DFT results

Q: What does r²SCAN shifted to the HSE06 gap give for Ac3Re2O10 (C2/m)?
A: The refractive index in the long-wavelength limit is 2.51, the electronic contribution to the dielectric constant is 6.30, the index of refraction n for 589 nm light is 2.17, the birefringence in the long-wavelength limit is 0.455, the birefringence Δn at 589 nm is 0.256 and the energy at which direct absorption first reaches 1 per micrometre is 1.40 eV.